Calculated properties

Ga3Mn3Pt2PdBa3 in Cm
functional: HSE12s
N(E) within ~0.4 eV of EF: 0.422 states/eV per atom
spin polarization near EF: 6.37 %
maximum local spin moment: 4.479 μB

AlTi2C MAX phase in P6_3/mmc
functional: LDA+SOC
N(E) within ~0.4 eV of EF: 0.415 states/eV per atom

Ba3Ru2O7 in I4/mmm, neutral Ba vacancy (12-fold site), 24-atom cell
functional: HSE
N(E) within ~0.4 eV of EF: 0.123 states/eV per atom
spin polarization near EF: -88.42 %
maximum local spin moment: 1.504 μB

infinite-layer CuCaO2, Ca-site W, 25% W-doped
functional: GGA-PBEsol
N(E) within ~0.4 eV of EF: 0.406 states/eV per atom